Computed values

crystal & case & functional & remark & quadrupole coupling constant C_Q of ¹¹⁵In [MHz] & quadrupole asymmetry parameter η \\
\hline
a-InGaZnO$_4$ model prepared by cooling at 270 K/ps & In atom (with a share of the trapped electrons; neighbours O at 2.07, 2.09 and 2.26 Å; nearest metal Ga at 2.63 Å; 3.97 Å from the defect) at interstitial H (charge -1; as a hydroxyl; nearest metals Ga at 2.2 Å, Ga at 2.3 Å, Ga at 2.6 Å, Zn at 2.7 Å and Ga at 2.8 Å) & HSE06 on r2SCAN geometries & such values missed their lab check, which had only other elements; a learned potential made the glass; metals trap two of the electrons, and in HSE06 such forms are almost never as stable as charge +1; includes a lasting rearrangement of the glass; the sign means little, as η is near 1 & 437 & 0.94 \\